Calculated properties

Q: What does harmonic transition-state theory on rev-vdW-DF2 give for the reaction Ru(dmbd)(CO)3* + O* → Ru(dmbd)(CO)2* + CO2* on Ru(0001) (dmbd: 2,3-dimethylbutadiene) (remark: this method missed its lab check on barriers; a ligand is bound by another atom than usual; only an estimate, as no saddle converged)?
A: The log10 of the forward rate coefficient in s⁻¹ per surface site at 200 °C, for unit coverages of the reactants is -6.0, the log10 of the forward rate coefficient in s⁻¹ per surface site at 300 °C, for unit coverages of the reactants is -2.5 and the log10 of the forward rate coefficient in s⁻¹ per surface site at 400 °C, for unit coverages of the reactants is -0.1.

Q: What does harmonic transition-state theory on optB88-vdW//rev-vdW-DF2 give for the surface reaction CH3CCHCCH(ads) + O(ads) → CH2CCHCCH(ads) + OH(ads) on Mo(321) (remark: the same calculation in rev-vdW-DF2 missed its lab check on barriers)?
A: The log10 of the forward rate coefficient in s⁻¹ per surface site at 200 °C, for unit coverages of the reactants is -4.5, the log10 of the forward rate coefficient in s⁻¹ per surface site at 300 °C, for unit coverages of the reactants is -1.6, the log10 of the forward rate coefficient in s⁻¹ per surface site at 400 °C, for unit coverages of the reactants is 0.5 and the 300 °C reverse rate constant per site at unit coverages, log10(k/s⁻¹) is 3.5.

Task: estimate the harmonic transition-state theory on rev-vdW-DF2 result for Al–Me-amd bond scission in Al(Me-amd)(CH3)2* to Al(CH3)2* + Me-amd* on the Al/Rh-terminated RhAl(110) slab (Me-amd: N,N'-dimethylacetamidinate) (remark: this method missed its lab check on barriers; only an estimate, as no saddle converged).
Answer: log10 of the forward rate constant in s⁻¹ at 200 °C 11.8, log10 of the forward rate constant in s⁻¹ at 300 °C 12.0, log10 of the forward rate constant in s⁻¹ at 400 °C 12.2, 300 °C reverse rate constant per site at unit coverages, log10(k/s⁻¹) 11.4 and common logarithm of the reaction probability per molecule striking the surface from the gas at 300 °C 0.0

Task: estimate the harmonic transition-state theory on RPBE//rev-vdW-DF2 result for the surface reaction CHC(C)OH_ads → CHC(C)O_ads + H_ads on single-crystal Ir(211).
Answer: log10 of the forward rate constant in s⁻¹ at 200 °C 6.5, log10 of the forward rate constant in s⁻¹ at 300 °C 7.6, log10 of the forward rate constant in s⁻¹ at 400 °C 8.4 and 300 °C reverse rate constant per site at unit coverages, log10(k/s⁻¹) 4.9

Task: estimate the harmonic transition-state theory on optB88-vdW//rev-vdW-DF2 result for RhCl(PF3)(a) → Rh(PF3)(a) + Cl(a) on the Rh(211) facet (remark: the same calculation in rev-vdW-DF2 missed its lab check on barriers).
Answer: log10 of the forward rate constant in s⁻¹ at 200 °C 12.4, log10 of the forward rate constant in s⁻¹ at 300 °C 12.4, log10 of the forward rate constant in s⁻¹ at 400 °C 12.4 and 300 °C reverse rate constant per site at unit coverages, log10(k/s⁻¹) 10.9

Task: estimate the harmonic transition-state theory on RPBE//rev-vdW-DF2 result for SiH3F* → SiH2F* + H* on the Si-terminated tetragonal MoSi2(112) surface.
Answer: log10 of the forward rate constant in s⁻¹ at 200 °C 8.0, log10 of the forward rate constant in s⁻¹ at 300 °C 8.6, log10 of the forward rate constant in s⁻¹ at 400 °C 9.0, 300 °C reverse rate constant per site at unit coverages, log10(k/s⁻¹) 0.2 and common logarithm of the reaction probability per molecule striking the surface from the gas at 300 °C -7.2

Task: estimate the harmonic transition-state theory on RPBE//rev-vdW-DF2 result for the reaction CH2OH* → CHOH* + H* on Sc/Si-terminated ScSi(010) (axes c < a < b).
Answer: log10 of the forward rate constant in s⁻¹ at 200 °C -5.8, log10 of the forward rate constant in s⁻¹ at 300 °C -2.6, log10 of the forward rate constant in s⁻¹ at 400 °C -0.3 and 300 °C reverse rate constant per site at unit coverages, log10(k/s⁻¹) 4.0

Task: estimate the harmonic transition-state theory on optB88-vdW//rev-vdW-DF2 result for the reaction Al(acac)(CH3)2* → Al(acac)(CH3)* + CH3* on Al/Ir-terminated IrAl(110) (acac: acetylacetonate) (remark: the same calculation in rev-vdW-DF2 missed its lab check on barriers; a bond is so stretched that an adsorbate may be little more than its pieces).
Answer: log10 of the forward rate constant in s⁻¹ at 200 °C 10.9, log10 of the forward rate constant in s⁻¹ at 300 °C 11.3 and log10 of the forward rate constant in s⁻¹ at 400 °C 11.6

Task: estimate the harmonic transition-state theory on RPBE//rev-vdW-DF2 result for SiH2F(ads) → SiH2(ads) + F(ads) on Ni-terminated δ-Ni2Si(100) (axes b < a < c).
Answer: log10 of the forward rate constant in s⁻¹ at 200 °C -1.0, log10 of the forward rate constant in s⁻¹ at 300 °C 1.5, log10 of the forward rate constant in s⁻¹ at 400 °C 3.2 and 300 °C reverse rate constant per site at unit coverages, log10(k/s⁻¹) 9.0

Task: estimate the harmonic transition-state theory on RPBE//rev-vdW-DF2 result for the surface reaction SiH3SiH2SiH2_ads → SiH2SiH2_ads + SiH3_ads on C54 TiSi2(111), Si termination.
Answer: log10 of the forward rate constant in s⁻¹ at 200 °C 8.6, log10 of the forward rate constant in s⁻¹ at 300 °C 9.3, log10 of the forward rate constant in s⁻¹ at 400 °C 9.7 and 300 °C reverse rate constant per site at unit coverages, log10(k/s⁻¹) 7.6